DFT results

DFT (r2SCAN) predicts that Ni on Ga's site at the perfect basal screw dislocation in hexagonal GaN in P6₃mc, hexagonal (Burgers vector 1/3⟨11-20⟩, line along ⟨11-20⟩, core structure: shuffle set, in the middle of a six-membered ring, one defect per 12.7 Å of line) has a distance between nickel and its closest atom in the bulk, charge 0 of 1.94 angstrom, a net charge on the nickel atom from Löwdin population analysis, for the bulk defect with total charge 0 of 1.37 e, a Hirshfeld-projected atomic moment of nickel in the bulk for defect charge 0 of 1.85 μ_B and a V_rel in bulk (charge state 0) of -0.6 Å³.
r²SCAN+rVV10 gives Ir on Al's site in AlSb in F-43m (remark: the spin is unsure) a number of unpaired electrons (q = +2) of 0.0, a number of unpaired electrons (q = +1) of 1, a number of unpaired electrons (q = 0) of 0.0, a number of unpaired electrons (q = -1) of 1, a local magnetic moment on the Ir atom in charge state +1, within its PAW sphere of 0.39 μ_B and a local magnetic moment on the Ir atom in charge state -1, within its PAW sphere of 0.43 μ_B.
hybrid DFT (HSE06) predicts that Ce on Te's site in alpha-TeO2 in P41212 (remark: this charge state isn't settled) has a r_min(Ce–O), charge state q = +3 of 2.16 angstrom, a displacement of Ce from the lattice site in charge state +3 of 0.93 angstrom, a r_min(Ce–O), charge state q = 0 of 2.10 angstrom, a displacement of Ce from the lattice site in charge state 0 of 0.28 angstrom, a r_min(Ce–O), charge state q = -1 of 2.29 angstrom and a displacement of Ce from the lattice site in charge state -1 of 0.49 angstrom.
DFT (r2SCAN) gives the C_As–C_As pair in CuAu-type InGaAs₂ (In and Ga in alternate (001) planes (the real alloy is mostly random), charge +2, C1 symmetry, atom: one of the defect's two C, with 1 C and 1 Ga as neighbours) an Einstein wavenumber ν̃_E in the stiffest direction with the remaining atoms held fixed of 1344 cm-1, a second-highest vibrational wavenumber from the single-atom partial Hessian (all other atoms frozen) of 261 cm-1 and an Einstein-oscillator wavenumber ν̃_E for one atom vibrating along its axis of smallest force constant in an otherwise rigid lattice of 206 cm-1.